[HSE06 hybrid DFT] O interstitial close to the Si(001)/HfSiO4 interface, 0.8 Å into the amorphous HfSiO4 from interface 2, the lower (001) face of Si against HfSiO4, bonded to 2 Hf at charge 0, bonded to 1 Hf + 1 Si at charge -2 (remark: one site in one model; the defect moves or rebonds away from this site): M_tot (spin) for charge state 0 = 0.00 μ_B, distance from the O atom to its nearest bonded neighbor, Hf, in the 0 charge state = 1.946 Å, IAO-based partial atomic charge on O at total charge 0 = -0.78 e